* tetragonal intermetallic ZnIn₂ (I4/mcm): AM05 density of states within about 0.2 eV of the Fermi level 0.357 states/eV per atom